Calculated properties

According to DFT (r2SCAN), Ta substituting for Te in Na2Cu2TeO6 [C2/m] (1 in 4) has a net spin magnetic moment per cell of 1 Bohr magnetons and a maximum atom-resolved spin moment of 0.649 Bohr magnetons.

At the DFT-PBEsol level, the (100) surface of CoCuGe2 [Pmn21] (3.5 Å film) shows a computed band gap Eg of 0.00 eV.

According to DFT-PBEsol, a (11-20) slab of ZnSiN2 (zinc silicon nitride) [P3m1, #156] (7.6 Å thick) has an EA of 4.15 eV.

At the DFT-PBEsol level, a neutral V_As center (site 1 of 2) in Al4P3As [Pm, #6] (simulation box of 32 atoms) shows an average nearest-neighbor outward relaxation at the defect site of -0.270 Å and a maximum change in position of a host atom of 0.384 Å.